amorphous In-Ga-O with In:Ga = 1:5, O atom (bonded to 3 Ga; 3.46 Å from the defect) at an O vacancy (charge +2; the missing O was bonded to 3 Ga; nearest metals Ga at 1.7 Å, Ga at 2.1 Å, Ga at 2.2 Å, Ga at 2.5 Å and Ga at 3.3 Å)
functional: HSE06 on r2SCAN geometries
remark: such values missed their lab check; a learned potential made the glass
quadrupole coupling C_Q of ¹⁷O: 6.36 MHz

amorphous In2O3, O atom (bonded to 3 In; 1.67 Å from the defect) at interstitial H (charge -1; as a hydroxyl; nearest metals In at 2.5 Å, In at 2.6 Å, In at 2.7 Å, In at 2.8 Å and In at 2.9 Å)
functional: DFT (r2SCAN)
remark: such values missed their lab check; a learned potential made the glass; it may ionize in a larger cell; metals trap two of the electrons, and in HSE06 such forms are almost never as stable as charge +1; includes a lasting rearrangement of the glass
quadrupole coupling C_Q of ¹⁷O: 3.48 MHz
field-gradient asymmetry η: 0.63

amorphous In-Ga-O with In:Ga = 1:2, O atom (bonded to 1 In and 3 Ga; 3.24 Å from the defect) at an O vacancy (charge 0; the missing O was bonded to 1 In and 2 Ga; nearest metals Ga at 1.2 Å, In at 2.2 Å, Ga at 2.6 Å, Ga at 2.8 Å and Ga at 3.5 Å)
functional: HSE06 on r2SCAN geometries
remark: such values missed their lab check; a learned potential made the glass
quadrupole coupling C_Q of ¹⁷O: 2.28 MHz

amorphous In-Zn-O with In:Zn = 1:5, O atom (bonded to 4 Zn; 3.59 Å from the defect) at an O vacancy holding one H (charge +1; as H on metal; the missing O was bonded to 1 In and 3 Zn; nearest metals Zn at 2.0 Å, Zn at 2.2 Å, In at 2.6 Å, Zn at 2.7 Å and Zn at 3.2 Å)
functional: DFT (r2SCAN)
remark: such values missed their lab check; a learned potential made the glass; the sign means little, as η is near 1
quadrupole coupling C_Q of ¹⁷O: -1.43 MHz
field-gradient asymmetry η: 0.96

amorphous Ga-Zn-O with Ga:Zn = 2:1, O atom (bonded to 3 Ga; 3.40 Å from the defect) at an O vacancy holding one H (charge -1; as H on metal; the missing O was bonded to 2 Ga and 1 Zn; nearest metals Ga at 1.6 Å, Zn at 1.8 Å, Ga at 3.1 Å, Zn at 3.4 Å and Ga at 3.5 Å)
functional: DFT (r2SCAN)
remark: such values missed their lab check; a learned potential made the glass; metals trap two of the electrons
quadrupole coupling C_Q of ¹⁷O: 5.14 MHz
field-gradient asymmetry η: 0.55

amorphous In-Ga-Zn-O (In:Ga:Zn = 2:1:3), O atom (bonded to 4 Zn; 3.35 Å from the defect) at an O vacancy holding one H (charge +1; as H on metal; the missing O was bonded to 3 In and 1 Zn; nearest metals In at 2.0 Å, In at 2.1 Å, Zn at 2.5 Å, In at 2.6 Å and Zn at 3.2 Å)
functional: DFT (r2SCAN)
remark: such values missed their lab check; a learned potential made the glass
quadrupole coupling C_Q of ¹⁷O: 1.64 MHz
field-gradient asymmetry η: 0.89

amorphous Ga2O3, O atom (bonded to 3 Ga; 2.67 Å from the defect) at an O vacancy holding one H (charge +1; as H on metal; the missing O was bonded to 3 Ga; nearest metals Ga at 1.9 Å, Ga at 2.1 Å, Ga at 2.1 Å, Ga at 3.0 Å and Ga at 3.2 Å)
functional: LAK on r2SCAN geometries
remark: such values missed their lab check; a learned potential made the glass
quadrupole coupling C_Q of ¹⁷O: 5.07 MHz

amorphous Ga-Zn oxide (Ga:Zn = 5:1), O atom (bonded to 3 Ga; 3.64 Å from the defect) at an O vacancy holding two H (charge +2; as one H on metal and a hydroxyl; the missing O was bonded to 2 Ga and 1 Zn; nearest metals Ga at 1.8 Å, Ga at 2.1 Å, Zn at 2.5 Å, Ga at 2.9 Å and Ga at 3.1 Å)
functional: LAK on r2SCAN geometries
remark: such values missed their lab check; a learned potential made the glass
quadrupole coupling C_Q of ¹⁷O: 5.12 MHz

amorphous In-Zn-O with In:Zn = 1:3, O atom (bonded to 2 In and 2 Zn; to 2 In and 1 Zn without the defect; 2.69 Å from the defect) at an O vacancy holding two H (charge +2; as one H on metal and a hydroxyl; the missing O was bonded to 3 In and 1 Zn; nearest metals Zn at 1.7 Å, In at 2.0 Å, In at 2.6 Å, In at 3.0 Å and In at 3.6 Å)
functional: DFT (r2SCAN)
remark: such values missed their lab check; a learned potential made the glass; the sign means little, as η is near 1
quadrupole coupling C_Q of ¹⁷O: 2.43 MHz
field-gradient asymmetry η: 0.90

amorphous Ga-Zn-O with Ga:Zn = 1:2, O atom (of a hydroxyl; neighbours Ga at 1.87 Å (which has 4 O), Zn at 2.03 Å (4 O); H at 0.976 Å; 0.98 Å from the defect) at interstitial H (charge -1; as a hydroxyl; nearest metals Ga at 2.3 Å, Zn at 2.4 Å, Ga at 2.6 Å, Ga at 2.7 Å and Zn at 2.8 Å)
functional: DFT (r2SCAN)
remark: such values missed their lab check; a learned potential made the glass; it may ionize in a larger cell; metals trap two of the electrons, and in HSE06 such forms are almost never as stable as charge +1
quadrupole coupling C_Q of ¹⁷O: 6.94 MHz
field-gradient asymmetry η: 0.55

amorphous In-Ga-Zn oxide (In:Ga:Zn = 1:4:1), O atom (bonded to 1 In and 2 Ga at 1.83 to 2.16 Å), defect-free, quenched sample 7
functional: HSE06 on r2SCAN geometries
remark: such values missed their lab check; a learned potential made the glass
quadrupole coupling C_Q of ¹⁷O: 4.91 MHz

amorphous In-Zn-O with In:Zn = 2:1, O atom (bonded to 2 In and 2 Zn at 2.00 to 2.23 Å), defect-free, melt-quenched sample 7
functional: DFT (r2SCAN)
remark: such values missed their lab check; a learned potential made the glass
quadrupole coupling C_Q of ¹⁷O: -2.64 MHz
field-gradient asymmetry η: 0.84

a-InGaZnO4 at a low density of 5.53 g/cm³, O atom (bonded to 1 Ga and 2 Zn; to 1 Ga and 3 Zn without the defect; 3.27 Å from the defect) at interstitial H (charge +1; as a hydroxyl; nearest metals Zn at 2.4 Å, Ga at 2.7 Å, Zn at 2.8 Å, Ga at 2.8 Å and Zn at 2.9 Å)
functional: LAK on r2SCAN geometries
remark: such values missed their lab check; a learned potential made the glass
quadrupole coupling C_Q of ¹⁷O: 3.59 MHz

amorphous In-Ga-Zn oxide (In:Ga:Zn = 1:2:1), O atom (bonded to 1 In, 1 Ga and 1 Zn at 1.80 to 2.06 Å), defect-free, quenched sample 5
functional: HSE06 on r2SCAN geometries
remark: such values missed their lab check; a learned potential made the glass
quadrupole coupling C_Q of ¹⁷O: 5.03 MHz

amorphous In-Ga-Zn-O (In:Ga:Zn = 2:1:2), O atom (bonded to 1 In, 1 Ga and 2 Zn; 3.94 Å from the defect) at two interstitial H from a split H2 (charge 0; as one H on metal and a hydroxyl; the metals nearest to either H are Zn at 1.6 Å, In at 2.7 Å, In at 2.8 Å, Zn at 2.8 Å and In at 3.1 Å)
functional: DFT (r2SCAN)
remark: such values missed their lab check; a learned potential made the glass; the sign means little, as η is near 1
quadrupole coupling C_Q of ¹⁷O: 2.86 MHz
field-gradient asymmetry η: 0.92

amorphous In-Zn-O with In:Zn = 1:2, O atom (bonded to 4 Zn at 1.90 to 2.00 Å), defect-free, melt-quenched sample 7
functional: HSE06 on r2SCAN geometries
remark: such values missed their lab check; a learned potential made the glass; the sign means little, as η is near 1
quadrupole coupling C_Q of ¹⁷O: -1.46 MHz